First-principles data

r2SCAN predicts that Os3Ga2As5 in I-43m has an atomic volume of 16.5 Å3/atom.

PBEsol predicts that Hf2Bi in P63/mmc has an atomic volume of 23.3 Å3/atom.